Compound & Symmetry & Case & Functional & Remark & Result \\
\hline
RhNi3Al4 & P4/mmm & Co substituting for Ni (site 1 of 2), 1 in 12 & DFT-HSE06 & - & ΔE_sub 0.74 eV \\
Sc6RuP2 & P-62m & (10-10) surface, 12.4 Å film & DFT-PBEsol & - & electron work function 2.94 eV \\
Nb2VCN2 & Pm & B substituting for C (site 1 of 2), 1 in 4 & DFT-PBEsol & - & density of states within about 0.4 eV of the Fermi energy 0.575 states/eV per atom \\
Sc3TaNb2C6 & C2/m & (010) surface, 4.8 Å film & DFT-r2SCAN & - & surface energy γ 3.37 J/m2 \\
AgRu2Y4 & - & (0001) film, ~8 Å thick, indexed on the ordered crystal's axes & DFT-HSE06 & - & density of states within about 0.2 eV of the Fermi energy 0.440 states/eV per atom \\
F2Mn2OSe2Sr2 & I4/mmm & Bi-on-Se substitution (Bi_Se), 1 in every 8 substituted & PBEsol+DMFT & - & maximum dynamically screened moment of a d shell in the paramagnetic state 4.782 μB; maximum equal-time d-shell moment 4.805 μB \\
LaYBiSc3O9 & Cm & - & DFT-HSE06 & doubtful: it includes the strain energy of another functional's geometry & enthalpy of mixing ΔH_mix from the Cm end members LaY2Sc3O9 and LaBi2Sc3O9 -1.474 meV/atom \\
NbSc2Zn & P4/mmm & Ti-on-Nb substitution (Ti_Nb), 1 in every 8 substituted & DFT-PBEsol & doubtful: the average over energy may be far from the value at the Fermi level itself, and can even change the other way & density of states within about 0.4 eV of the Fermi energy 0.935 states/eV per atom \\
AsP & - & sheet & PBEsol+D3(BJ) & - & electron affinity χ 4.11 eV \\
Fe4GaSc & F-43m & - & DFT-PBEsol & - & density of states within about 0.4 eV of the Fermi energy 0.843 states/eV per atom; near-E_F spin polarization -7.17 %; max. atomic spin moment m_s 1.653 μB \\
CaY8(110) & I4/mmm & 22.6 Å thin film & DFT-r2SCAN & - & electron work function 2.76 eV \\
PdNiF6 & R-3 & (11-20) surface, 9.8 Å film & DFT-PBEsol & - & max. atomic spin moment m_s 1.562 μB \\